Computed values

Within ωB97X-D3(BJ), the gas-phase ligand exchange MoH3Cl2 + SiH4 → MoH4Cl + SiH3Cl is found to have an activation entropy at 298 K and 1 bar (from separated reactants, doublet path) of -141.3 J/(mol K) and a zero-point contribution to the activation enthalpy (from separated reactants, doublet path) of 7.8 kJ/mol.